Calculations on AlCuTe₂ in Pm, no. 6 (1 GPa) with HSE06+D3 (remark: doubtful) yield a lowest optical phonon at the zone centre (negative if imaginary) of 33.19 cm⁻¹.
Calculations on AlSn₂MgSr in I4̄m2, no. 119 with BEEF-vdW yield a density of states within about 0.2 eV of the Fermi level of 0.337 states/eV per atom, a Drude plasma energy (mean over directions) of 4.181 eV, a Drude plasma energy (in the basal plane) of 3.257 eV, a Drude plasma energy (along c) of 5.588 eV, a resistivity times mean free path, ρλ (mean over directions) of 23.30 10⁻¹⁶ Ω m² and a resistivity times mean free path, ρλ (in the basal plane) of 34.58 10⁻¹⁶ Ω m².
Calculations on Hf5Cd in P4/mmm (+2% uniaxial strain along [100]) with SevenNet-l3i5 (machine-learned potential) yield an energy relative to the unstrained cell of 1.546 meV/atom and a uniaxial stress, positive in tension of 1.087 GPa.
With rVV10, we obtain for Mo₃TiSe₂Te₆ in P3m1, no. 156 (remark: without LO-TO splitting) a top optical phonon of 298 cm⁻¹.
With B3PW91, we obtain for ZnBe₂MgS₄ in P4̄2m, no. 111 a volume of 18 Å³ per atom.
Calculations on Gd₂Si₂O₇ in C2/m, no. 12 (biaxially strained by +1.5% in the (100) plane) with mTASK yield a net moment of 1.3 μB per atom.
With r²SCAN, we obtain for Ag₅Sr in P6/mmm, no. 191 (biaxially strained by -3% in the (112̄0) plane) a density of states within about 0.2 eV of the Fermi level of 0.391 states/eV per atom, an energy relative to the unstrained cell of 12.71 meV/atom and a mean in-plane stress, positive in tension of -3.284 GPa.
Calculations on Ra2LaSbO6 in R-3 with r²SCAN (remark: doubtful) yield a lowest optical phonon at the zone centre (negative if imaginary) of 34.15 cm⁻¹, a mean electronic relative permittivity of 4.063 and a long-wavelength refractive index (mean over directions) of 2.016.
With r²SCAN, we obtain for MnCu₂SbS₄ in I4̄2m, no. 121 a volume of 21 Å³ per atom.
With BEEF-vdW, we obtain for Rh₉NbTa₂ in P3̄m1, no. 164 a volume of 15 Å³ per atom.
Calculations on Ca₅Sr₃As₄ in C2, no. 5 with MACE-MPA-0+D3(BJ) (machine-learned potential) yield a volume of 28 Å³ per atom.
Calculations on Cd₂Mg₂SSe₃ in P3m1, no. 156 with r²SCAN yield a lattice constant a of 4.237 Å, a lattice constant c of 13.72 Å, a density of 4.222 g/cm³, a mean distance to the nearest neighbour of 2.557 Å, a shortest distance from Cd to its first shell of neighbours of 2.569 Å and a longest distance from Cd to its first shell of neighbours of 2.660 Å.